Relaxed structures from a DFT study of an O vacancy near the interface of SiO2 on relaxed Si0.25Ge0.75(001)

They can include metastable forms and reference structures, such as a clean host or a free molecule. Learned potentials proposed many of the starting structures, and made any amorphous part.

A periodic cell (Ge140H8O143Si132, charge -1, net moment 1 μB), relaxed in HSE06:
423
Lattice="11.2212 11.2212 0 -11.2212 11.2212 0 0.0683 0.5976 30.4881" pbc="T T T"
O -0.64 5.545 0.098
O -0.661 16.809 0.105
O -0.067 0.333 0.362
O -7.623 11.125 0.44
O -0.079 11.53 0.359
Ge 1.673 7.411 0.484
O -5.836 9.298 0.466
O 5.383 9.288 0.457
O 3.585 11.106 0.462
Ge -4.53 12.399 0.504
Ge 6.678 12.39 0.495
Ge 1.674 18.643 0.489
Si -4.531 6.38 0.74
Si -6.418 16.031 0.736
Si 4.799 16.048 0.722
Si -4.534 17.599 0.743
Si 0.983 1.499 0.835
Si -1.132 10.367 0.828
Si 10.103 10.386 0.825
Si 0.979 12.695 0.804
Si -1.582 4.489 0.895
Si -1.581 15.727 0.893
Si -5.33 8.371 1.724
Si 5.885 8.368 1.723
Si -8.443 11.597 1.814
Si 2.763 11.592 1.826
Ge 2.908 5.806 1.874
Ge -5.537 14.152 1.942
Ge 5.671 14.153 1.921
Ge 2.908 17.034 1.874
Ge 0.105 8.637 1.958
Ge -2.867 11.412 2.032
Ge 8.349 11.412 2.026
Ge 0.106 19.869 1.96
Ge -0.17 3.04 2.128
Ge -0.156 14.263 2.091
Ge -2.896 5.752 2.327
Ge -2.898 16.976 2.332
Ge 1.461 4.405 3.34
Ge -6.926 7.27 3.278
Ge 4.292 7.269 3.28
Ge -4.155 9.819 3.32
Ge 7.063 9.817 3.318
Ge -9.627 10.026 3.309
Ge 1.585 10.019 3.313
Ge -7.045 12.829 3.33
Ge 4.17 12.832 3.326
Ge 1.462 15.623 3.33
Ge -1.355 7.276 3.424
Ge -1.355 18.503 3.425
Ge -1.52 1.6 3.523
Ge -1.504 12.83 3.508
Ge -4.196 15.414 3.591
Ge 7.019 15.408 3.577
Ge 0.045 0.14 4.737
Si -8.304 8.623 4.749
Ge -5.621 11.309 4.681
Ge 5.595 11.31 4.679
Ge 0.045 11.364 4.735
Si 2.834 3.007 4.763
Ge -5.646 5.751 4.775
Ge 0.037 5.789 4.779
Ge 5.574 5.755 4.781
Si -2.737 8.614 4.83
Si 2.914 8.622 4.751
Si 8.48 8.613 4.834
Si 2.831 14.229 4.761
Ge 0.037 17.007 4.773
Si -2.788 2.941 4.994
Si -2.773 14.162 4.992
Ge 1.441 1.594 6.131
Ge -4.154 7.165 6.135
Ge 1.478 7.225 6.129
Si -6.98 9.976 6.144
Si 4.237 9.977 6.147
Ge 1.441 12.814 6.133
Ge -4.156 18.387 6.147
Ge 1.478 18.444 6.124
Si -1.359 4.383 6.193
Si 4.184 4.37 6.165
Si -1.353 9.986 6.161
Si 9.867 9.985 6.163
Ge -4.217 12.707 6.189
Ge 6.994 12.706 6.192
Si -1.353 15.604 6.199
Si 4.182 15.591 6.163
Ge -5.583 8.591 7.529
Ge 5.634 8.597 7.538
Ge -8.363 11.375 7.538
Ge 2.853 11.377 7.545
Ge -5.626 14.187 7.548
Ge 0.031 2.987 7.561
Ge -2.754 5.77 7.572
Ge 2.83 5.772 7.564
Ge 0.032 8.603 7.562
Ge -2.745 11.342 7.578
Ge 8.471 11.343 7.577
Ge 0.035 14.204 7.568
Ge 5.587 14.187 7.551
Ge -2.755 16.982 7.579
Ge 2.828 16.991 7.562
Ge 0.029 19.817 7.561
Ge -1.379 1.584 8.982
Ge 1.444 4.357 8.996
Ge -6.995 7.202 8.966
Ge -1.383 7.199 9.003
Ge 4.229 7.198 8.975
Ge -4.156 9.939 8.985
Ge 7.061 9.949 8.994
Ge -9.756 9.973 8.989
Ge 1.464 9.972 9.003
Ge -7.012 12.801 9.003
Ge -1.375 12.798 8.991
Ge 4.205 12.802 9.013
Ge -4.164 15.551 8.985
Ge 1.445 15.578 9.003
Ge 7.054 15.565 8.97
Ge -1.39 18.42 9.006
Si -2.749 2.987 10.367
Ge 0.011 5.746 10.4
Si -2.782 8.583 10.398
Si 2.865 8.585 10.398
Ge -5.573 11.365 10.383
Ge 0.035 11.379 10.415
Ge 5.646 11.377 10.401
Si -8.376 14.213 10.395
Si -2.748 14.184 10.386
Si 2.843 14.213 10.409
Ge -5.603 16.978 10.376
Ge -0.003 16.958 10.4
Ge 5.613 16.982 10.369
Si -2.792 19.804 10.4
Si 2.858 19.802 10.387
Ge 0.037 22.605 10.394
Si -6.979 9.96 11.738
Si -1.402 9.956 11.734
Si -7.006 15.583 11.75
Si -1.406 21.198 11.707
Si -1.393 4.335 11.765
Ge 1.475 7.146 11.764
Ge -4.193 7.182 11.773
Si 4.255 9.952 11.76
Ge -9.76 12.834 11.793
Ge -4.135 12.796 11.774
Ge 1.465 12.828 11.812
Ge 7.083 12.846 11.761
Si -1.402 15.55 11.775
Si 4.212 15.6 11.758
Ge -4.194 18.399 11.785
Ge 1.447 18.38 11.752
Ge -2.791 5.724 13.141
Ge -0.019 8.544 13.084
Ge -8.316 11.376 13.137
Ge 8.5 11.402 13.127
Ge -5.568 14.253 13.127
Ge 5.653 14.287 13.149
Ge -0.061 19.767 13.068
Ge 0.025 3.021 13.215
Ge 2.869 5.723 13.214
Ge -5.641 8.578 13.19
Ge 5.591 8.569 13.22
Ge -2.726 11.354 13.179
Ge 2.927 11.38 13.154
Ge 0.014 14.23 13.222
Ge -2.805 16.925 13.155
Ge 2.819 16.937 13.204
Ge 1.431 9.932 14.425
Ge 1.379 21.176 14.395
Ge -1.373 7.091 14.542
Ge 7.148 9.944 14.518
Ge -1.422 18.342 14.544
Ge -4.131 9.917 14.578
Ge -6.885 12.818 14.557
Ge -1.365 12.797 14.638
Ge 4.35 12.838 14.578
Ge 9.847 12.825 14.617
Ge 4.119 18.423 14.634
Ge 1.466 4.348 14.712
Ge 4.213 7.126 14.699
Ge -4.242 15.629 14.662
Ge 1.437 15.569 14.731
Ge 7 15.682 14.674
Si -2.701 8.523 15.927
Si 2.705 8.569 15.928
Ge 0.124 11.332 15.939
Si -2.791 19.723 15.939
Si 2.627 19.825 15.916
Ge 0.074 22.552 15.931
Ge -5.474 11.364 15.991
Ge 5.796 11.354 15.958
Si -8.329 14.085 16.025
Si 2.884 14.091 16.034
Si -2.811 14.207 15.951
Si 8.43 14.239 15.979
Ge 0.026 5.817 16.125
Ge -0.018 17.058 16.099
Ge 5.56 17.149 16.129
Ge -5.517 17.105 16.233
Ge 3.843 10.34 17.014
Ge -7.473 10.379 17.018
Si 6.368 8.131 17.129
Si -0.892 9.512 17.095
Si -9.193 12.094 17.099
Si 2.088 12.059 17.114
Si -0.972 20.724 17.068
Si 0.78 19.065 17.239
Si 0.845 7.835 17.251
Si -4.019 12.774 17.346
Si 7.218 12.774 17.333
Si -4.157 7.383 17.414
Si -6.939 15.5 17.353
Ge -1.413 15.497 17.419
Si 4.257 15.523 17.366
Ge -1.311 4.206 17.477
H -0.296 3.162 17.966
H -0.436 14.477 18.048
O -2.819 12.126 18.296
O 8.416 12.168 18.315
O -3.466 6.278 18.376
O -4.728 8.543 18.446
O 3.303 5.067 18.465
H -7.277 10.018 18.489
H 4.054 10.025 18.496
Si -5.7 13.876 18.549
Si 5.544 13.897 18.519
O 3.282 16.304 18.477
O -1.32 9.956 18.628
O -1.343 21.195 18.61
O 6.74 8.343 18.742
O 1.877 12.024 18.774
O -9.385 12.071 18.758
O 1.017 7.703 18.905
O 0.98 18.935 18.89
O -6.862 12.796 18.988
O 4.359 12.852 18.968
Si -2.508 16.872 19.137
Si -2.336 5.497 19.221
Si -2.211 11.082 19.367
Si 9.032 11.111 19.376
O 0.909 5.218 19.642
O 0.863 16.45 19.616
Si 2.407 4.64 19.74
Si -8.307 12.809 19.712
Si 2.922 12.83 19.706
Si 2.354 15.862 19.729
O -1.327 17.85 19.726
O -1.269 6.59 19.786
O 2.257 14.28 19.828
O 2.318 3.062 19.88
Si -4.562 9.15 19.937
O -5.07 14.41 19.947
O 6.228 14.4 19.899
Si 0.271 17.924 19.937
Si 0.332 6.696 19.968
O -3.499 10.356 20.035
Si 6.772 9.162 20.106
O 7.755 10.436 20.102
O -3.079 4.833 20.51
O -6.001 9.69 20.483
O -1.258 11.833 20.465
O 10.027 11.829 20.462
O -3.122 16.09 20.453
O 5.301 9.697 20.581
O -4.081 7.991 20.98
Si -4.535 15.508 20.98
Si 6.702 15.479 20.976
O 3.003 5.183 21.127
O 2.958 16.368 21.128
O 5.562 16.623 21.05
O -5.624 16.693 21.076
O 7.278 8.113 21.238
O -8.098 12.196 21.175
O 3.182 12.265 21.183
O 4 7.555 21.339
O 3.983 18.736 21.261
O 0.674 7.143 21.479
O 0.616 18.34 21.459
Si 4.231 6.008 21.721
Si -6.784 8.991 21.725
Si 4.203 17.196 21.689
Si 4.454 9.032 21.794
Si -0.656 11.476 21.934
Si 10.548 11.435 21.951
O -8.067 9.823 22.215
O 3.145 9.874 22.195
O -1.148 9.962 22.173
O -10.292 11.363 22.233
O 0.952 11.476 22.172
O -1.267 21.172 22.181
Si -8.678 11.32 22.384
Si 2.559 11.379 22.365
O 6.846 14.703 22.374
O -4.365 14.755 22.39
Si -4.279 7.978 22.587
Si 6.933 8.074 22.807
O -5.664 8.783 22.905
O 5.511 8.843 23.036
O -1.309 12.463 23.027
O 9.918 12.467 23.019
Si 0.464 18.098 23.042
O -4.332 6.468 23.143
Si 0.516 6.907 23.063
O 4.202 5.806 23.325
O -3.056 8.652 23.341
O 4.18 17.052 23.299
O -4.354 17.759 23.279
O -0.197 5.497 23.389
O -0.219 16.678 23.39
Si -1.548 9.139 23.486
Si -1.571 20.378 23.543
O 8.103 8.761 23.648
O -0.45 8.007 23.716
O -0.538 19.174 23.678
O 1.933 6.998 23.817
O -8.13 11.873 23.808
O 3.084 11.894 23.809
O 1.886 18.213 23.794
Si -4.656 14.279 23.898
Si 6.576 14.262 23.895
O -6.03 13.45 24.045
O 5.206 13.435 24.057
O -1.376 3.472 24.325
O -3.507 13.231 24.324
O 7.727 13.224 24.339
Si 9.337 13.186 24.335
Si -1.9 13.165 24.351
O -1.353 14.656 24.4
Si 3.206 6.294 24.5
Si 3.176 17.533 24.475
Si -1.092 5.004 24.637
Si -4.055 5.918 24.643
Si -1.086 16.2 24.665
Si -4.055 17.13 24.736
O -2.456 5.847 24.83
O -1.579 10.047 24.785
O -4.663 15.626 24.817
O 6.571 15.633 24.778
O -1.355 21.329 24.783
Si -7.138 12.606 24.861
Si 4.084 12.606 24.866
O -2.455 17.028 24.881
O 2.788 5.005 25.362
O 2.787 16.244 25.351
O 3.911 18.616 25.421
O 3.943 7.362 25.457
O -4.716 6.981 25.683
O -1.45 12.413 25.713
O 9.824 12.48 25.709
O -8.017 13.663 25.701
O 3.208 13.674 25.689
O -4.694 18.166 25.82
O -6.461 11.585 25.941
O 4.745 11.574 25.944
O -0.266 5.133 26.01
Si -1.023 10.887 26.001
Si 10.302 10.973 26.02
O -0.24 16.372 26.021
O 0.591 10.768 26.109
O 0.689 22.113 26.164
Si 3.227 3.877 26.417
Si -6.045 7.596 26.412
Si 3.217 15.109 26.403
Si 5.172 7.578 26.485
O -5.991 9.162 26.84
O 5.2 9.151 26.884
O -6.558 15.422 27.078
O 4.647 15.428 27.074
Si -6.681 10.589 27.214
Si 4.493 10.582 27.215
O -1.657 10.275 27.358
O 9.636 10.339 27.352
O -8.279 10.437 27.421
O 2.886 10.437 27.364
Si 1.404 11.026 27.489
O 2.208 3.86 27.644
Si -0.493 5.073 27.596
Si -9.744 11.06 27.564
O 2.181 15.061 27.615
Si -0.488 16.305 27.605
O 4.953 6.716 27.838
O 1.306 12.6 27.788
O 5 17.947 27.765
O -9.813 12.619 27.925
O -1.995 5.57 27.957
O -1.99 16.813 27.958
O -0.257 3.559 28.161
O -0.279 14.785 28.163
Si -5.993 16.387 28.237
Si 5.233 16.405 28.212
O 0.575 6.101 28.263
O -4.425 16.008 28.342
O 6.792 15.995 28.339
O 0.583 17.319 28.285
Si 1.207 2.901 28.438
Si 1.174 14.084 28.382
O -6.132 11.163 28.647
Si -0.93 9.745 28.698
O 0.625 10.229 28.662
O 5.021 11.162 28.652
Si -0.892 20.992 28.695
O 0.67 21.453 28.695
O -0.883 8.15 28.879
O -0.863 19.394 28.852
Si -3.155 5.434 29.071
Si -3.151 16.671 29.07
Si 0.178 7.074 29.499
Si 0.179 18.314 29.5
O 4.518 16.223 29.648
O -3.686 6.832 29.742
H 7.427 13.537 29.732
H -3.781 13.552 29.745
O -6.695 16.162 29.673
O -3.686 18.066 29.746
O -1.727 10.388 29.938
O 9.518 10.404 29.931
O 1.572 14.037 29.938
O 1.562 2.914 30.004
O -2.56 4.478 30.256
Si -6.099 11.338 30.287
Si 5.1 11.328 30.289
O -2.555 15.713 30.253
H 2.744 9.023 30.424
H 2.753 20.252 30.435

A periodic cell (Ge140H8O143Si132, charge -2), relaxed in HSE06:
423
Lattice="11.2212 11.2212 0 -11.2212 11.2212 0 0.0683 0.5976 30.4881" pbc="T T T"
O -0.638 5.543 0.1
O -0.656 16.804 0.107
O -0.066 0.338 0.355
O -7.623 11.127 0.436
O -0.081 11.53 0.358
Ge 1.674 7.411 0.487
O -5.837 9.298 0.467
O 5.382 9.288 0.455
O 3.583 11.106 0.459
Ge -4.529 12.399 0.505
Ge 6.676 12.389 0.493
Ge 1.676 18.642 0.489
Si -4.53 6.381 0.742
Si -6.418 16.032 0.733
Si 4.8 16.049 0.722
Si -4.535 17.599 0.742
Si 0.983 1.504 0.834
Si -1.132 10.367 0.83
Si 10.102 10.389 0.815
Si 0.977 12.696 0.803
Si -1.582 4.488 0.897
Si -1.582 15.725 0.894
Si -5.33 8.372 1.726
Si 5.885 8.368 1.722
Si -8.443 11.598 1.811
Si 2.762 11.592 1.824
Ge 2.909 5.805 1.875
Ge -5.537 14.153 1.941
Ge 5.67 14.153 1.92
Ge 2.908 17.033 1.875
Ge 0.105 8.637 1.959
Ge -2.867 11.412 2.034
Ge 8.349 11.41 2.021
Ge 0.104 19.872 1.954
Ge -0.171 3.039 2.131
Ge -0.157 14.262 2.093
Ge -2.896 5.751 2.328
Ge -2.899 16.977 2.331
Ge 1.462 4.405 3.341
Ge -6.926 7.271 3.279
Ge 4.293 7.268 3.28
Ge -4.156 9.819 3.321
Ge 7.063 9.817 3.316
Ge -9.628 10.027 3.306
Ge 1.586 10.02 3.314
Ge -7.045 12.829 3.329
Ge 4.17 12.831 3.325
Ge 1.462 15.623 3.331
Ge -1.354 7.276 3.426
Ge -1.355 18.504 3.422
Ge -1.521 1.596 3.522
Ge -1.504 12.83 3.511
Ge -4.196 15.414 3.591
Ge 7.018 15.407 3.577
Ge 0.045 0.139 4.737
Si -8.305 8.624 4.747
Ge -5.621 11.31 4.682
Ge 5.596 11.31 4.678
Ge 0.045 11.364 4.738
Si 2.834 3.006 4.763
Ge -5.646 5.75 4.775
Ge 0.038 5.789 4.78
Ge 5.575 5.756 4.783
Si -2.737 8.614 4.83
Si 2.915 8.622 4.751
Si 8.48 8.614 4.833
Si 2.831 14.229 4.761
Ge 0.037 17.009 4.773
Si -2.788 2.939 4.993
Si -2.774 14.162 4.993
Ge 1.441 1.593 6.132
Ge -4.154 7.164 6.135
Ge 1.479 7.225 6.131
Si -6.981 9.976 6.143
Si 4.238 9.976 6.146
Ge 1.442 12.815 6.135
Ge -4.155 18.388 6.148
Ge 1.477 18.446 6.125
Si -1.357 4.38 6.191
Si 4.184 4.369 6.166
Si -1.354 9.986 6.163
Si 9.866 9.984 6.164
Ge -4.218 12.707 6.191
Ge 6.994 12.705 6.193
Si -1.353 15.605 6.199
Si 4.181 15.591 6.163
Ge -5.585 8.591 7.528
Ge 5.634 8.598 7.54
Ge -8.364 11.375 7.539
Ge 2.855 11.377 7.546
Ge 0.032 2.986 7.563
Ge -2.752 5.766 7.567
Ge 2.831 5.772 7.566
Ge 0.033 8.602 7.564
Ge -2.745 11.342 7.58
Ge 8.471 11.342 7.579
Ge -5.626 14.188 7.551
Ge 0.034 14.205 7.57
Ge 5.588 14.187 7.552
Ge -2.755 16.983 7.582
Ge 2.827 16.991 7.563
Ge 0.028 19.817 7.563
Ge -1.377 1.582 8.985
Ge 1.447 4.355 9
Ge -6.996 7.202 8.967
Ge -1.384 7.194 8.999
Ge 4.23 7.197 8.978
Ge -4.158 9.938 8.985
Ge 7.062 9.948 8.998
Ge -9.756 9.973 8.991
Ge 1.464 9.973 9.003
Ge -7.012 12.799 9.005
Ge -1.375 12.798 8.993
Ge 4.206 12.803 9.014
Ge -4.164 15.552 8.988
Ge 1.443 15.58 9.006
Ge 7.057 15.565 8.969
Ge -1.389 18.42 9.01
Si -2.748 2.986 10.367
Ge 0.01 5.744 10.4
Si -2.783 8.577 10.392
Si 2.866 8.585 10.398
Ge -5.573 11.365 10.386
Ge 0.036 11.38 10.416
Ge 5.646 11.377 10.402
Si -8.372 14.212 10.4
Si -2.747 14.184 10.389
Si 2.843 14.213 10.408
Ge -5.601 16.979 10.381
Ge -0.004 16.959 10.406
Ge 5.615 16.982 10.367
Si -2.792 19.802 10.405
Si 2.855 19.8 10.391
Ge 0.036 22.602 10.399
Si -6.982 9.96 11.74
Si -1.404 9.95 11.725
Si -1.405 21.195 11.713
Si -1.392 4.333 11.767
Ge 1.476 7.143 11.762
Ge -4.196 7.184 11.773
Si 4.256 9.951 11.762
Ge -9.759 12.832 11.796
Ge -4.134 12.795 11.776
Ge 1.464 12.832 11.814
Ge 7.084 12.847 11.763
Si -1.403 15.55 11.78
Si -6.999 15.58 11.757
Si 4.212 15.604 11.753
Ge -4.192 18.397 11.793
Ge 1.445 18.383 11.76
Ge -2.793 5.724 13.14
Ge -0.019 8.543 13.078
Ge -8.317 11.374 13.144
Ge 8.499 11.4 13.13
Ge -5.551 14.259 13.139
Ge 5.647 14.285 13.146
Ge -0.07 19.76 13.084
Ge 0.027 3.019 13.219
Ge 2.874 5.726 13.214
Ge -5.643 8.578 13.195
Ge 5.588 8.569 13.223
Ge -2.719 11.348 13.171
Ge 2.925 11.38 13.154
Ge 0.016 14.231 13.228
Ge -2.805 16.922 13.165
Ge 2.816 16.93 13.203
Ge 1.425 9.933 14.424
Ge 1.376 21.174 14.403
Ge -1.375 7.092 14.538
Ge 7.15 9.939 14.523
Ge -4.133 9.924 14.576
Ge -6.878 12.817 14.555
Ge -1.377 12.8 14.631
Ge 4.344 12.842 14.581
Ge 9.851 12.818 14.621
Ge -1.418 18.324 14.564
Ge 4.108 18.425 14.633
Ge 1.475 4.347 14.711
Ge 4.221 7.12 14.705
Ge -4.212 15.611 14.687
Ge 1.417 15.591 14.74
Ge 6.995 15.682 14.67
Si -2.703 8.525 15.923
Si 2.704 8.566 15.917
Ge 0.115 11.338 15.927
Si -2.796 19.713 15.944
Si 2.616 19.82 15.927
Ge 0.073 22.545 15.948
Ge 5.79 11.349 15.954
Ge -5.467 11.375 15.998
Si -8.312 14.091 16.025
Si 2.864 14.094 16.022
Si -2.739 14.234 15.977
Si 8.426 14.236 15.97
Ge 0.028 5.816 16.118
Ge -0.064 17.013 16.138
Ge 5.55 17.145 16.126
Ge -5.488 17.116 16.239
Ge 3.832 10.341 17.006
Ge -7.471 10.379 17.012
Si 6.361 8.148 17.123
Si -0.891 9.514 17.09
Si -9.184 12.103 17.099
Si 2.077 12.062 17.105
Si -0.979 20.711 17.082
Si 0.845 7.835 17.244
Si 0.766 19.032 17.239
Si -3.996 12.799 17.326
Si 7.213 12.775 17.327
Si -4.161 7.381 17.406
Si -6.918 15.511 17.351
Si 4.242 15.515 17.36
Ge -1.314 4.203 17.465
Ge -1.345 15.419 17.57
H -0.216 14.334 17.733
H -0.301 3.159 17.958
O -2.821 12.115 18.287
O 8.414 12.179 18.313
O -3.467 6.277 18.369
O -4.733 8.538 18.441
O 3.304 5.071 18.454
H -7.278 10.027 18.486
H 4.044 10.021 18.488
Si -5.668 13.897 18.549
Si 5.534 13.892 18.51
O 3.274 16.296 18.474
O -1.315 9.955 18.626
O -1.367 21.198 18.617
O 6.673 8.512 18.714
O 1.873 12.02 18.767
O -9.363 12.098 18.761
O 1.015 7.694 18.899
O 0.982 18.902 18.884
O -6.832 12.81 18.987
O 4.36 12.836 18.965
Si -2.674 17.02 19.123
Si -2.34 5.49 19.21
Si -2.212 11.08 19.359
Si 9.029 11.129 19.381
O 0.909 5.205 19.63
O 0.847 16.423 19.611
Si 2.419 4.651 19.735
Si -8.274 12.823 19.712
Si 2.922 12.819 19.701
Si 2.339 15.854 19.723
O -1.343 17.863 19.744
O -1.27 6.578 19.781
O 2.274 14.271 19.84
O 2.359 3.075 19.912
Si -4.563 9.148 19.93
O -5.037 14.425 19.944
O 6.212 14.402 19.892
Si 0.237 17.897 19.926
Si 0.332 6.682 19.957
O -3.495 10.346 20.032
Si 6.743 9.242 20.118
O 7.755 10.495 20.149
O -3.087 4.828 20.5
O -5.999 9.69 20.481
O -1.266 11.83 20.466
O 10.043 11.848 20.452
O -3.086 16.12 20.517
O 5.28 9.777 20.627
O -4.086 7.986 20.975
Si -4.496 15.529 20.978
Si 6.692 15.48 20.966
O 5.558 16.628 21.049
O 2.992 5.236 21.115
O 2.952 16.366 21.121
O -5.626 16.688 21.077
O 7.235 8.155 21.223
O -8.07 12.191 21.171
O 3.176 12.24 21.176
O 4.029 7.58 21.34
O 3.978 18.738 21.254
O 0.645 18.309 21.445
O 0.669 7.129 21.472
Si 4.244 6.027 21.71
Si -6.786 8.991 21.719
Si 4.192 17.196 21.679
Si 4.448 9.059 21.818
Si 10.561 11.446 21.937
Si -0.67 11.48 21.935
O -8.066 9.824 22.216
O 3.118 9.868 22.23
O -1.144 9.96 22.176
O -10.279 11.387 22.226
O 0.937 11.493 22.183
O -1.24 21.178 22.163
Si -8.666 11.326 22.377
Si 2.543 11.38 22.37
O 6.838 14.705 22.366
O -4.384 14.752 22.393
Si -4.284 7.976 22.58
Si 6.924 8.103 22.797
O -5.669 8.779 22.901
O -1.337 12.456 23.032
O 9.921 12.466 23.013
Si 0.464 18.076 23.018
O -4.331 6.466 23.141
Si 0.511 6.893 23.054
O 5.504 8.868 23.062
O 4.201 5.819 23.317
O -3.062 8.655 23.336
O 4.17 17.057 23.292
O -4.351 17.788 23.272
O -0.199 5.481 23.385
O -0.204 16.652 23.388
Si -1.551 9.13 23.481
Si -1.56 20.373 23.513
O 8.104 8.798 23.623
O -0.564 19.139 23.636
O -0.463 7.988 23.704
O 1.923 6.99 23.82
O -8.126 11.874 23.807
O 3.071 11.908 23.81
O 1.873 18.215 23.802
Si -4.667 14.295 23.897
Si 6.571 14.263 23.885
O 5.202 13.436 24.055
O -6.04 13.465 24.061
O -1.371 3.46 24.346
O -3.522 13.247 24.343
O 7.724 13.225 24.326
Si 9.333 13.178 24.329
Si -1.916 13.164 24.357
O -1.348 14.646 24.421
Si 3.205 6.293 24.492
Si 3.169 17.537 24.469
Si -1.092 4.997 24.637
Si -4.057 5.915 24.639
Si -1.085 16.196 24.657
Si -4.054 17.144 24.721
O -2.458 5.838 24.829
O -1.575 10.023 24.791
O -4.675 15.647 24.812
O 6.566 15.631 24.773
O -1.304 21.299 24.767
Si -7.142 12.608 24.865
Si 4.078 12.61 24.863
O -2.455 17.026 24.866
O 2.796 5 25.355
O 2.79 16.248 25.352
O 3.909 18.618 25.417
O 3.938 7.36 25.456
O -4.717 6.977 25.682
O -1.471 12.399 25.715
O 9.804 12.454 25.7
O -8.029 13.654 25.713
O 3.209 13.678 25.694
O -4.69 18.178 25.813
O -6.462 11.585 25.943
O 4.738 11.574 25.941
O -0.265 5.14 26.009
Si -1.031 10.878 26.001
Si 10.31 10.956 26.006
O -0.244 16.382 26.019
O 0.585 10.77 26.111
O 0.697 22.13 26.167
Si 3.226 3.875 26.415
Si -6.047 7.595 26.406
Si 3.217 15.113 26.403
Si 5.172 7.578 26.476
O -5.991 9.161 26.838
O 5.194 9.151 26.882
O -6.559 15.414 27.08
O 4.649 15.43 27.076
Si -6.68 10.588 27.215
Si 4.488 10.582 27.212
O 9.642 10.315 27.336
O -1.662 10.267 27.36
O -8.277 10.439 27.429
O 2.881 10.439 27.364
Si 1.399 11.029 27.489
O 2.206 3.868 27.643
Si -0.492 5.076 27.595
Si -9.74 11.066 27.57
O 2.183 15.065 27.617
Si -0.49 16.31 27.6
O 4.957 6.713 27.829
O 1.304 12.603 27.788
O 4.999 17.949 27.763
O -9.806 12.622 27.943
O -1.994 5.573 27.958
O -1.991 16.816 27.958
O -0.257 3.561 28.159
O -0.28 14.789 28.158
Si -5.993 16.385 28.233
Si 5.233 16.408 28.211
O 0.575 6.102 28.264
O -4.424 16.005 28.343
O 6.793 15.999 28.339
O 0.582 17.32 28.284
Si 1.208 2.908 28.442
Si 1.172 14.088 28.381
O -6.126 11.16 28.648
O 5.017 11.162 28.649
Si -0.932 9.744 28.701
O 0.622 10.232 28.664
Si -0.891 20.988 28.689
O 0.67 21.451 28.692
O -0.883 8.15 28.886
O -0.864 19.392 28.862
Si -3.154 5.436 29.072
Si -3.152 16.671 29.069
Si 0.18 7.074 29.503
Si 0.182 18.312 29.503
O 4.518 16.226 29.647
O -3.685 6.835 29.743
H -3.78 13.55 29.744
H 7.422 13.535 29.728
O -6.695 16.165 29.67
O -3.687 18.066 29.744
O -1.73 10.388 29.94
O 9.518 10.414 29.918
O 1.567 14.04 29.937
O 1.56 2.929 30.008
O -2.56 4.479 30.256
Si -6.098 11.338 30.287
Si 5.098 11.328 30.287
O -2.555 15.713 30.251
H 2.743 9.023 30.424
H 2.753 20.25 30.431
